Simulation summary

hybrid DFT (HSE06) gives magnesium orthosilicate(010) surface [Fddd] (9.3 Å thick film) an average nearest-neighbor distance of 1.723 Å, a film thickness (nucleus to nucleus) of 8.807 Å and a shortest interatomic distance of 1.595 Å.